Simulation summary

Q: What does PBEsol give for GaAu2LaSi (space group P4/nmm, #129)?
A: The bulk modulus is 113 GPa.

Q: What does r2SCAN give for the (1 0 0) face of Ni5Ta (space group Cmmm, #65) (5.4 Å thick film)?
A: The mean distance to the nearest neighbour is 2.446 Å, the distance between the film's outermost nuclei is 3.721 Å and the shortest distance between two atoms is 2.393 Å.

Task: estimate the r2SCAN result for a neutral interstitial Li atom in SnBa2Te3 (space group P-3m1, #164) (periodic cell with 24 atoms).
Answer: largest shift of a host atom 0.251 Å

Q: What does MACE-MPA-0 (machine-learned potential) give for Bi4Ag4Pb3Ca (space group Cm, #8)?
A: The energy of formation is -0.11 eV/atom.

Task: estimate the PET-OMAD-S (machine-learned potential) result for Ga3ZnY3Ge2 (space group P-62m, #189).
Answer: shear modulus (Hill average) 32.29 GPa, Young's modulus (Hill average) 84.61 GPa, elastic constant C11 103.1 GPa, elastic constant C12 63.78 GPa, elastic constant C13 48.08 GPa and elastic constant C33 144.3 GPa

Q: What does PBEsol give for P at the Ge position (next to 1 Ge and 3 Si) in SnGeSi4 (space group P3m1, #156) (1-in-6 replacement)?
A: The substitution energy is 0.55 eV.

Task: estimate the r2SCAN result for a neutral interstitial Cu atom in ordered Cd0.25Hg0.25Zn0.5Te (space group Amm2, #38) (pure-element reservoirs, 32-atom supercell).
Answer: defect formation energy 1.99 eV

Task: estimate the HSE06 result for AlZnSbTe (space group R3m, #160).
Answer: computed smallest direct gap 1.993 eV

Q: What does r2SCAN give for Na substituting for Co in TaCo2 (space group Fd-3m) (1 in 16)?
A: The density of states within about 0.4 eV of the Fermi level is 1.072 states/eV per atom, the spin polarisation near the Fermi level is -3.09 %, the net spin moment of the cell is 21.29 μB and the largest spin moment on one atom is 1.364 μB.

Task: estimate the PBEsol+DMFT result for Cd at the Ca position in ordered Ba0.5Ca0.5FeO3 (space group P4/mmm, #123) (1-in-4 replacement).
Answer: largest lasting moment of a d shell in the paramagnet 3.719 μB and largest instantaneous moment of a d shell 3.886 μB

Q: What does r2SCAN give for Mn at the Cu position in Al3CuNi2 (space group P4/mmm, #123) (1-in-4 replacement)?
A: The density of states within about 0.4 eV of the Fermi level is 0.359 states/eV per atom, the spin polarisation near the Fermi level is -15.61 % and the largest spin moment on one atom is 2.902 μB.

Task: estimate the HSE06 result for BaSr2O3 (space group Immm).
Answer: computed widest gap near the Fermi level 3.909 eV and computed gap between filled and empty levels 3.909 eV

Q: What does r2SCAN give for MgZrPt2 (space group Cmcm)?
A: The volume is 17.8 Å³/atom.

Q: What does PBEsol give for Ti4Ni7AgAl4 (space group P-43m)?
A: The density of states within about 0.4 eV of the Fermi level is 0.735 states/eV per atom and the highest zone-centre vibration of the computed cell is 362.2 cm⁻¹.

Task: estimate the r2SCAN result for Se substituting for C (next to 6 Cr) in TaCrGaC (space group P-3m1) (1 in 8).
Answer: density of states within about 0.4 eV of the Fermi level 0.635 states/eV per atom

Task: estimate the LDA result for a nanosheet of Bi2Te3-type indium sesquitelluride (1L).
Answer: work function 5.63 eV

Task: estimate the HISS result for a neutral Br-site vacancy (5-fold site) in ZrRb2Br6 (space group I4/m, #87) (periodic cell with 36 atoms).
Answer: computed widest gap near the Fermi level 3.021 eV, net spin moment of the cell 1 μB and largest spin moment on one atom 0.625 μB

Q: What does PBEsol give for vanadium at the Sc position (12-fold site) in Sc4CSe3 (space group Cmmm, #65) (1-in-16 replacement)?
A: The density of states within about 0.4 eV of the Fermi level is 0.409 states/eV per atom, the spin polarisation near the Fermi level is 4.61 %, the net spin moment of the cell is 1.145 μB and the largest spin moment on one atom is 0.956 μB.

Q: What does HSE06 give for Y8GaGe3Te4 (space group R-3m)?
A: The density of states within about 0.4 eV of the Fermi level is 0.313 states/eV per atom.

Experimentally, undoped ZnSe0.5Te0.5 (alloy, F-43m) has a band gap of 2.3 eV.
Task: estimate the HSE06 result for Bi substituting for Te (site 2 of 3) in Zn2SeTe (space group Cm) (1 in 9).
Answer: computed widest gap near the Fermi level 1.158 eV and computed gap between filled and empty levels 0.000 eV

Task: estimate the EAM (force field) result for the (1 1 0) face of Cu5Au4Ni (space group P4/mmm, #123) (6.2 Å thick film).
Answer: surface energy 1.37 J/m2

Q: What does HSE06 give for a neutral Co-site vacancy in Al3Co2 (space group I4/mmm, #139) (periodic cell with 25 atoms)?
A: The density of states within about 0.4 eV of the Fermi level is 0.236 states/eV per atom, the spin polarisation near the Fermi level is 7.41 %, the net spin moment of the cell is 5.725 μB and the largest spin moment on one atom is 1.092 μB.

Task: estimate the r²SCAN+rVV10 result for Pt at the Pd position (next to 8 Mg, 1 Ni and 5 Pd) in NiPd4Mg5 (space group P4/mmm, #123) (1-in-16 replacement).
Answer: density of states within about 0.4 eV of the Fermi level 0.329 states/eV per atom

Task: estimate the HSE06 result for MnScGe (space group P4/nmm, #129) (remark: doubtful: it includes the strain energy of another functional's geometry).
Answer: energy of formation -0.47 eV/atom

Q: What does optPBE-vdW give for a neutral Mg antisite on the Pt site (site 3 of 5) in Pt12Mg3Ge (space group P4/mmm, #123) (periodic cell with 32 atoms)?
A: The density of states within about 0.4 eV of the Fermi level is 0.641 states/eV per atom.

Q: What does HSE12 give for the (10-10) face of SnCoF6 (space group R-3, #148) (7.6 Å thick film) (remark: doubtful: it includes the strain energy of another functional's geometry)?
A: The surface energy is 0.75 J/m2.

Task: estimate the r²SCAN+D3(BJ) result for C at the O position (2-fold site) in copper(II) metasilicate (space group Pmma, #51) (1-in-24 replacement) (remark: not the ground state).
Answer: substitution energy 7.42 eV

Experimentally, undoped PbO2 (β, P42/mnm) has an optical gap of 1.7 eV.
Q: What does HSE06 give for Ge substituting for Pb in pyrite-type PbO2 (space group Pa-3) (25% Ge)?
A: The computed widest gap near the Fermi level is 1.571 eV and the computed gap between filled and empty levels is 0.268 eV.

Task: estimate the r2SCAN result for a neutral Ni-site vacancy (site 2 of 2) in ZnNi6Mn (space group P4/mmm, #123) (periodic cell with 32 atoms).
Answer: density of states within about 0.4 eV of the Fermi level 0.749 states/eV per atom, spin polarisation near the Fermi level -46.52 %, net spin moment of the cell 26.7 μB and largest spin moment on one atom 3.674 μB

Q: What does r2SCAN give for La3B4 (space group Immm, #71)?
A: The lattice constant a is 3.184 Å, the lattice constant b is 3.884 Å, the lattice constant c is 22.40 Å, the density is 5.513 g/cm³, the mean distance to the nearest neighbour is 2.141 Å and the shortest distance between two atoms is 1.644 Å.

Task: estimate the PET-MAD-S 1.6 (machine-learned potential) result for As substituting for Te in PtTe (space group R-3m) (1 in 14) (remark: doubtful: it includes the strain energy of another functional's geometry).
Answer: substitution energy 0.36 eV

Task: estimate the HSEsol result for perovskite NiLaO3 (space group R-3c, #167).
Answer: density of states within about 0.4 eV of the Fermi level 0.086 states/eV per atom, spin polarisation near the Fermi level 100 % and largest spin moment on one atom 1.156 μB